Task: estimate the r2SCAN meta-GGA result for a neutral Ta vacancy (site 2 of 5) in Ta5VCN5 in P3m1 (48-atom cell).
Answer: mean outward NN displacement Δr around the defect 0.071 angstrom and largest displacement of a host atom 0.168 angstrom

Task: estimate the DFT (PBEsol) result for the (100) face of La2FeAlO6 in I4/m, tetragonal (5.4 Å thick film) (remark: not the ground state).
Answer: net spin moment 0.50 μB per atom

Task: estimate the HSE06 hybrid DFT result for a Cd_Ga center in AuCu3-type ScGa3 (1 of 24 replaced).
Answer: D(E) averaged from about 0.4 eV below to about 0.4 eV above E_F 0.289 states/eV per atom

Task: estimate the r²SCAN+SOC result for an ultrathin sheet of NbWS2Se2 in C2/m, monoclinic (2 monolayers).
Answer: vacuum work function 5.72 eV

Task: estimate the r2SCAN meta-GGA result for a neutral Ar_i center in BaOsFeO6 in P312, trigonal (27 atoms per supercell).
Answer: D(E) averaged from about 0.4 eV below to about 0.4 eV above E_F 0.326 states/eV per atom, net spin magnetisation per cell 9.994 Bohr magnetons and largest on-site spin moment 3.946 Bohr magnetons

Q: What does HSE03+SOC give for the (11-20) face of CaCuSb in P63/mmc, hexagonal (8.8 Å thick film)?
A: The ionization energy is 4.13 eV.

Q: What does DFT-LDA give for the (10-10) surface of Ti3Pd4In2 in P-3m1 (7.7 Å film)?
A: The net spin moment is 0.10 μB per atom.

Q: What does DFT (PBEsol) give for the (100) face of VCu3O6 in Cmc21, orthorhombic (7.9 Å thick film) (remark: doubtful)?
A: The surface formation energy is 0.37 J/m².